DFT results

We ran ωB97M-V/SMD//B3LYP-D4 with no outer waters on the neutral complex [BiF2(OH)(H2O)2] in water (spin singlet, distorted square-pyramidal coordination) and found that its min. Bi-F Wiberg bond order (WBO) is 0.45, its largest Bi–F Wiberg bond order is 0.46, its Wiberg index W_Bi–OH is 0.68, its lowest Bi–H2O bond order (Wiberg) is 0.15 and its maximum Bi–OH₂ Wiberg bond index is 0.16.